Calculated properties

- InGaZnO₄ (space group R3m) with 4% Nb substitution on the Ga sublattice (4.9×10²⁰ cm⁻³), Ga and Zn each in their own layers, supercell of neutral dopants, lattice constants from undoped r2SCAN, m dopant site: r²SCAN (remark: not checked against measurements) mean NN distance d_NN of Nb 1.924 Å, smallest interatomic separation between Nb and its nearest neighbors (NN) 1.887 Å, longest first-neighbour distance around the niobium atom 1.989 Å, distance of Nb from the ideal lattice position 0.00 Å, average first-shell distance around the replaced atom in the undoped lattice 1.932 Å, average relative change in lattice parameter for an unconstrained cell 0.277 %